Computed values

Crystal, Case, Theory, Result
homogeneous gas-phase silylation step VOCl3 + SiHCl3 → VO(SiCl3)Cl2 + HCl, -, ωB97X-D3(BJ), r_H–Cl (new bond in product 2) 1.28 angstrom; Mayer bond order between the newly bonded H and Cl atoms in the second product 0.99
TS for gas-phase protolytic ligand exchange between SnCl4 and (CH3)2NNH2 forming Sn(CH3N(CH3)NH)Cl3 with release of HCl, singlet pathway, ωB97X-D3(BJ), length of the developing hydrogen–chlorine bond 1.47 angstrom; Mayer bond order of the incipient H···Cl bond 0.66
saddle point for the gas-phase SiHCl(NH2)2 + NH3 → SiH(NH2)3 + HCl protonolysis reaction, step 1 of 2 on the singlet surface, ωB97X-D3(BJ), hydrogen–chlorine distance for the bond that the reaction forms 1.98 angstrom; Mayer bond order of the H–Cl bond formed in the reaction 0.24
the transition state of the gas-phase protolysis VOCl3 + CH3OH → VO(CH3O)Cl2 + HCl, singlet path, ωB97X-D3(BJ), length of the developing hydrogen–chlorine bond 1.43 angstrom; Mayer bond order of the incipient H···Cl bond 0.66
"reactant-side complex (gas-phase protolysis, Ta(CH3)3Cl2 + PH3 → Ta(CH3)3(PH2)Cl + HCl)", multiplicity: singlet, ωB97X-D3(BJ), hydrogen–chlorine distance for the bond that the reaction forms 3.41 angstrom; Mayer bond order of the H–Cl bond formed in the reaction 0.00
entrance-channel complex of the protolysis ZrCl4(g) + (CH3)3CNH2(g) → Zr((CH3)3CNH)Cl3(g) + HCl(g), multiplicity: singlet, ωB97X-D3(BJ), hydrogen–chlorine distance for the bond that the reaction forms 2.67 angstrom; Mayer bond order of the H–Cl bond formed in the reaction 0.00
the transition state of the gas-phase protolysis WCl4F2 + HF → WCl3F3 + HCl, singlet path, ωB97X-D3(BJ), length of the developing hydrogen–chlorine bond 1.46 angstrom; Mayer bond order of the incipient H···Cl bond 0.60
saddle point for the gas-phase SiCl(CH3)3 + HBr → SiBr(CH3)3 + HCl protonolysis reaction, singlet pathway, ωB97X-D3(BJ), length of the developing hydrogen–chlorine bond 1.41 angstrom; Mayer bond order of the incipient H···Cl bond 0.65
protonolysis reaction Ta(CH3)3Cl2(g) + HBr(g) → Ta(CH3)3BrCl(g) + HCl(g), -, ωB97X-D3(BJ), r_H–Cl (new bond in product 2) 1.28 angstrom; Mayer bond order between the newly bonded H and Cl atoms in the second product 0.99
protolytic ligand substitution of RhCl3(g) with HN(CH3)2(g) that produces Rh(N(CH3)2)Cl2(g) and releases HCl(g), -, ωB97X-D3(BJ), r_H–Cl (new bond in product 2) 1.28 angstrom; Mayer bond order between the newly bonded H and Cl atoms in the second product 0.99
"reactant-side complex (gas-phase protolysis, WOCl4 + CH3SH → WO(CH3S)Cl3 + HCl)", multiplicity: singlet, ωB97X-D3(BJ), hydrogen–chlorine distance for the bond that the reaction forms 2.97 angstrom; Mayer bond order of the H–Cl bond formed in the reaction 0.00
"reactant-side complex (gas-phase protolysis, WO(CH3O)2Cl2 + CH3OH → WO(CH3O)3Cl + HCl)", multiplicity: singlet, ωB97X-D3(BJ), hydrogen–chlorine distance for the bond that the reaction forms 2.45 angstrom; Mayer bond order of the H–Cl bond formed in the reaction 0.03